amorphous Si3N4 with 4.3 NH2 and 4.3 NH per nm², carrying the product of N-H* + Mo(NMe2)4 → N-Mo(NMe2)3* + HNMe2, H2 adsorbed, 1.16 nm² cell, gas at 10 Pa; transition-state theory on rev-vdW-DF2//r²SCAN+rVV10 (remark: not checked against measurements; one patch of a glass that a learned potential made; the reference surface relaxed to a lower form; the slab has a lower form); log10 of the equilibrium site occupancy (fraction of sites) by the intact molecule at 250 °C, neglecting reactions -11.1
amorphous SiO₂ with 4.1×10¹⁴ OH/cm², butyl(dimethylamino)dimethylsilane adsorbed, surface cell area 1.45 nm², p = 10 Pa; transition-state theory on r²SCAN+rVV10 (remark: not checked against measurements; one patch of a glass that a learned potential made; the slab has a lower form); log10 of the equilibrium site occupancy (fraction of sites) by the intact molecule at 250 °C, neglecting reactions -4.3
clean W(110), bis(ethylbenzene)molybdenum adsorbed on a full inhibitor layer of butanal (bound by butanal → C4H7O* + ½ H2; 4.0 per nm²), surface cell area 1.48 nm², p = 10 Pa; transition-state theory on rev-vdW-DF2//r²SCAN+rVV10 (remark: not checked against measurements; with estimated vibrations); log10 of the equilibrium site occupancy (fraction of sites) by the intact molecule at 250 °C, neglecting reactions -9.0
clean Ru(0001), (cyclopentadienyl)tris(dimethylamido)hafnium adsorbed on a full inhibitor layer of iodoethane (bound by EtI → C2H4* + I* + ½ H2; 2.5 per nm²), surface cell area 1.57 nm², p = 10 Pa; transition-state theory on r²SCAN+rVV10 (remark: not checked against measurements; with estimated vibrations); log10 of the equilibrium site occupancy (fraction of sites) by the intact molecule at 250 °C, neglecting reactions -7.1
amorphous Al₂O₃ with 7.2×10¹⁴ OH/cm², WF6 adsorbed on a full inhibitor layer of bis(dimethylamino)dimethylsilane (bound by SiMe2(NMe2)2 + H* → SiC4H12N* + C2H7N; 1.8 per nm²), less one molecule per cell,, surface cell area 1.11 nm², p = 10 Pa; transition-state theory on HSE06-D3(BJ)//r²SCAN+rVV10 (remark: not checked against measurements; one patch of a glass that a learned potential made; the slab has a lower form; with estimated vibrations); log10 of the equilibrium site occupancy (fraction of sites) by the intact molecule at 400 °C, neglecting reactions -6.2
clean TiN(100) surface, bis(ethylcyclopentadienyl)ruthenium adsorbed on a full inhibitor layer of bis(dimethylamino)dimethylsilane (bound by SiMe2(NMe2)2 → SiC4H12N* + C2H6N*; 1.1 per nm²), surface cell area 1.78 nm², p = 10 Pa; transition-state theory on optB88-vdW//r²SCAN+rVV10 (remark: not checked against measurements; with estimated vibrations); log10 of the equilibrium site occupancy (fraction of sites) by the intact molecule at 250 °C, neglecting reactions -6.4